{"formula": "clean cobalt (0001) surface", "case": "ordered monolayer of the amine C6H7N (R-NH2 → RNH2*, R = phenyl), areal density 4.76 nm⁻², 2-molecule supercell", "xc": "r2SCAN+rVV10 on rev-vdW-DF2 geometries", "remark": "not checked against measurements; uncertain by about 0.2 μB", "change in slab spin moment due to the molecular overlayer (ferromagnetic state) [μB per molecule]": -0.1}